Computed values

| compound | space group | functional | E above hull [meV per atom] | cohesive energy (E_coh) [eV per atom] | crystallographic density Dx [g/cc] | ΔEf with SOC [eV per atom] |
|---|---|---|---|---|---|---|
| Cs2PaCl6 | P-3m1 | r2SCAN+rVV10 | 0.0 | 4.24 | 4.08 | -2.433 |